Simulation summary

GaAlAsSb (Pmm2, #25), using the GaAlPSb cell parameters by GGA-PBEsol (remark: without LO-TO splitting) → highest zone-center phonon frequency 365 cm-1
RbSnBr2I (P4/mmm, #123) by PET-OMAD-S (machine-learned potential) → volume 40.3 Å³/atom
SnZn5S6 (P3m1, #156) by LDA (VWN) → hole mass (harmonic mean over directions) 0.530 m_e
SnS2, ultrathin sheet, biaxial in-plane strain ε = +3% by GGA-PBE → lowest optical phonon at the zone centre (negative if imaginary) 177.7 cm⁻¹
WS3 (P4/nmm, #129), at a pressure of 3 GPa by rev-vdW-DF2 → lattice constant a 6.275 Å, lattice constant c 5.324 Å, density 4.436 g/cm³, mean distance to the nearest neighbour 2.209 Å, shortest distance from W to another atom 2.122 Å
NbBiCl (P3m1) by PBE+D3(BJ) → volume 22.6 Å³/atom
α-SnO (P4/nmm), +2.4% biaxial strain in the (001) plane by PBE+D3(BJ) → strain normal to the (001) plane -1.765 %
Ge2SiN4 (R3m, #160), (0001) in-plane biaxial strain of +1.5% by GGA-PBE → mean electron effective mass 0.40 m_e